We ran the study of a defect (r2SCAN, against HSE06's band edges) on O at an interstitial site in ordered CuAlTe0.5S1.5 in No. 5 and found that its defect formation energy E_f (EF at midgap, most favorable chemical potentials) is 2.41 eV and its ΔEf of the interstitial (EF at mid-gap, μ of the pure element) is -2.09 eV.